Computed values

DFT (r2SCAN) predicts that the (211) surface plane of YFeC in P4₂/mmc, tetragonal has a surface energy γ of 1.91 J m⁻².
r2SCAN+U+rVV10 gives Cs2FeAuCl6 in I4/mmm a B_0 of 26 GPa.
DFT (r2SCAN) gives cubic SrTiO3 in Pm-3m a net magnetization of 0.00 Bohr magnetons per atom.
derived from the RPA on the spins' coupling (on r2SCAN+U's orbitals) gives Cr₂Mo₄O₉ in P3̄c1, trigonal an E_FM − E_AFM for the lowest antiparallel configuration (RPA) of 354 meV per magnetic atom.
DFT (r2SCAN) gives the (001) surface plane of Ag₃Mn(NO₃)F₆ in P1, triclinic (different surface termination) a surface energy γ of 0.20 J m⁻².
DFT (r2SCAN) predicts that MnFeB2 in Amm2 has a V/N of 8.3 Å3/atom.
DFT (r2SCAN) predicts that SrMn₂Co₂Al₂Sn₂ in P4mm, tetragonal (remark: not an altermagnet) has a current spin polarization along the optimal direction of 0.00 %, a maximum altermagnetic spin splitting of 0.00 eV and an average altermagnetic spin splitting of 0.000 eV.
DFT (r2SCAN) predicts that MnPdAl in P4/mmm, tetragonal (remark: the magnetic order is undecided) has a net magnetization of 1.35 Bohr magnetons per atom.
DFT (r2SCAN) gives InRuO₃ in P6₃, hexagonal a V/N of 11.6 Å3/atom.
DFT (r2SCAN) predicts that the (112) surface plane of GaAl₂V₃O₁₂ in C2, monoclinic has a surface energy γ of 0.74 J m⁻².
r2SCAN+rVV10 predicts that Co₂GeTe₅ in P6₃/mmc, hexagonal has a V/N of 23.6 Å3/atom.
DFT (r2SCAN) predicts that ScWCu₂C in P1̄, triclinic has a V/N of 13.2 Å3/atom.
DFT (r2SCAN) gives Sr7Ni2Pd15 in P-3m1 a modulus of rigidity (G) of 37 GPa and a Young's modulus of 98 GPa.
DFT (r2SCAN) gives SrMn₂Co₂Ge₃ in P4mm, tetragonal a V/N of 17.5 Å3/atom.
DFT (r2SCAN) predicts that BiBeRuO₅ in P1̄, triclinic has a ρ of 7.30 g cm⁻³, an E_compound − E_competing phases of 48 meV/atom and a cohesive energy per atom of 4.92 eV/atom.
DFT (r2SCAN) predicts that Cd₂Ti₄N₃ in R3̄m, rhombohedral has a V/N of 12.7 Å3/atom.